Relaxed structures from a DFT study of the reaction O-H* + Si2Cl6 → O-SiCl3* + SiHCl3 (first ligand exchange; SiCl3 = trichlorosilyl) on amorphous SiO2 with 4.1 OH per nm²

They can include metastable forms, forms that only their symmetry keeps from distorting, and reference structures, such as a clean host or a free molecule. Many lattices were held, and may come from another functional. Learned potentials proposed many of the starting structures, and made any amorphous part.

A slab (3 Cl, 11 H, 60 O and 30 Si atoms), relaxed in r2SCAN+rVV10 with the first 34 atoms held:
104
Lattice="12.0481 0 0 -0.1842 12.0409 0 0 0 27.5" pbc="T T F"
H 6.495 8.504 6
H 1.397 2.37 6.221
H 5.891 4.253 6.189
H 11.44 11.547 6.236
O 0.269 11.59 6.618
O 0.771 2.226 6.933
O 8.161 3.645 7.092
H 10.634 4.226 7.212
Si 6.606 3.958 7.436
Si 6.571 8.685 7.449
Si 0.771 0.764 7.654
O 7.192 10.182 7.744
H 2.94 4.14 7.884
Si 9.444 3.98 8.027
O 5.941 2.668 8.148
O 7.549 7.546 8.092
O 5.076 8.57 8.086
O 2.237 0.405 8.21
O 6.488 5.182 8.481
O 9.145 0.083 8.704
O 11.695 0.874 8.784
O 9.067 5.368 8.81
O 3.884 10.753 8.875
O 9.703 2.679 8.951
Si 7.654 6.183 8.968
Si 7.948 10.878 9
Si 3.326 0.06 9.346
Si 10.2 1.178 9.301
Si 4.285 9.267 9.312
O 8.806 9.659 9.647
O 2.968 8.441 9.835
O 6.863 11.426 10.101
O 5.329 9.28 10.562
O 2.308 11.819 10.685
Si 3.015 4.296 9.329
O 3.008 5.892 9.462
O 4.472 1.164 9.662
Si 5.366 2.516 9.671
O 4.384 3.748 9.991
O 1.805 3.59 10.149
O 7.323 6.42 10.536
Si 2.851 7.021 10.574
O 6.528 2.623 10.813
O 10.357 1.096 10.902
Si 9.199 9.473 11.214
O 1.406 6.792 11.281
O 10.689 9.996 11.491
O 11.733 3.284 11.559
O 4.134 7.029 11.58
Si 1.303 3.313 11.667
O 9.005 7.96 11.713
Si 7.11 11.491 11.705
O 9.044 3.185 11.768
Si 10.453 2.369 11.908
Si 4.962 8.402 11.912
O 7.973 0.862 12.035
Si 7.612 2.435 12.01
Si 7.658 7.083 11.966
Si 2.015 0.283 12.142
O 8.185 10.364 12.105
O 1.955 1.917 12.213
O 0.337 11.788 12.384
O 6.41 8 12.49
O 1.707 4.575 12.639
Si 1.184 6.122 12.747
O 5.868 11.326 12.727
O 3.968 9.262 12.847
Si 11.435 10.566 12.804
O 7.943 6.049 13.168
O 2.768 11.629 13.272
O 10.717 1.826 13.401
O 11.722 6.131 13.357
O 0.239 9.309 13.353
O 7.145 2.762 13.524
O 1.973 7.17 13.72
O 10.368 11.211 13.873
Si 3.374 10.28 13.959
Si 10.288 0.681 14.447
Si 1.179 8.452 14.37
Si 5.956 11.282 14.381
H 8.023 10.418 14.519
Si 8.242 6.463 14.728
O 9.707 7.192 14.747
O 8.752 0.934 14.823
Si 11.197 6.606 14.844
O 6.232 0.735 14.948
Si 7.389 1.858 14.881
O 2.286 9.5 14.884
O 7.134 10.264 14.862
O 4.576 10.68 14.94
H 7.033 8.342 15.138
O 7.111 7.401 15.363
O 0.153 7.762 15.422
Cl 1.312 2.898 15.492
O 8.359 5.111 15.627
O 11.207 0.841 15.771
H 11.841 4.706 15.919
H 9.266 4.948 15.942
O 11.107 5.33 15.853
H 7.558 3.71 16.068
O 7.326 2.765 16.187
Si 0.347 1.487 16.619
Cl 1.679 0.064 17.12
Cl 11.646 2.397 18.255

A slab (3 Cl, 11 H, 60 O and 30 Si atoms), relaxed in r2SCAN+rVV10 with the first 34 atoms held:
104
Lattice="12.0481 0 0 -0.1842 12.0409 0 0 0 27.5" pbc="T T F"
H 6.495 8.504 6
H 1.397 2.37 6.221
H 5.891 4.253 6.189
H 11.44 11.547 6.236
O 0.269 11.59 6.618
O 0.771 2.226 6.933
O 8.161 3.645 7.092
H 10.634 4.226 7.212
Si 6.606 3.958 7.436
Si 6.571 8.685 7.449
Si 0.771 0.764 7.654
O 7.192 10.182 7.744
H 2.94 4.14 7.884
Si 9.444 3.98 8.027
O 5.941 2.668 8.148
O 7.549 7.546 8.092
O 5.076 8.57 8.086
O 2.237 0.405 8.21
O 6.488 5.182 8.481
O 9.145 0.083 8.704
O 11.695 0.874 8.784
O 9.067 5.368 8.81
O 3.884 10.753 8.875
O 9.703 2.679 8.951
Si 7.654 6.183 8.968
Si 7.948 10.878 9
Si 3.326 0.06 9.346
Si 10.2 1.178 9.301
Si 4.285 9.267 9.312
O 8.806 9.659 9.647
O 2.968 8.441 9.835
O 6.863 11.426 10.101
O 5.329 9.28 10.562
O 2.308 11.819 10.685
Si 3.015 4.295 9.329
O 3.004 5.892 9.46
O 4.47 1.166 9.661
Si 5.365 2.518 9.669
O 4.385 3.752 9.989
O 1.809 3.587 10.155
O 7.323 6.418 10.537
Si 2.851 7.02 10.574
O 6.53 2.628 10.807
O 10.355 1.097 10.902
Si 9.2 9.473 11.215
O 1.408 6.789 11.285
O 11.731 3.286 11.55
O 10.69 9.99 11.498
O 4.136 7.026 11.577
Si 1.301 3.311 11.671
O 9.005 7.96 11.713
Si 7.112 11.492 11.706
O 9.044 3.187 11.772
Si 10.453 2.371 11.906
Si 4.963 8.4 11.91
O 7.97 0.867 12.028
Si 7.61 2.439 12.006
Si 7.658 7.083 11.966
Si 2.016 0.28 12.144
O 8.188 10.367 12.104
O 1.947 1.914 12.223
O 0.341 11.778 12.381
O 6.41 7.999 12.489
O 1.699 4.57 12.649
O 5.873 11.326 12.731
Si 1.185 6.12 12.752
O 3.969 9.259 12.845
Si 11.436 10.563 12.81
O 7.944 6.051 13.17
O 2.773 11.626 13.27
O 10.729 1.829 13.397
O 11.724 6.135 13.364
O 0.233 9.304 13.368
O 7.13 2.766 13.516
O 1.976 7.168 13.723
O 10.374 11.216 13.88
Si 3.379 10.278 13.957
Si 10.285 0.692 14.442
Si 1.184 8.451 14.375
Si 5.959 11.285 14.386
H 8.036 10.452 14.563
Si 8.243 6.468 14.729
O 9.713 7.186 14.749
O 8.738 0.934 14.787
Si 7.38 1.861 14.871
Si 11.205 6.609 14.852
O 2.295 9.497 14.883
O 7.14 10.274 14.874
O 4.582 10.674 14.939
O 6.222 0.74 14.952
H 7.047 8.356 15.137
O 7.119 7.414 15.362
O 0.167 7.755 15.436
O 8.352 5.116 15.63
O 11.199 0.903 15.762
O 11.106 5.334 15.865
H 9.253 4.95 15.958
H 7.56 3.71 16.06
H 11.885 4.85 16.148
O 7.335 2.764 16.18
Si 11.412 0.431 17.282
Cl 0.68 11.122 17.353
Cl 9.527 11.644 17.994
Cl 11.912 2.057 18.38
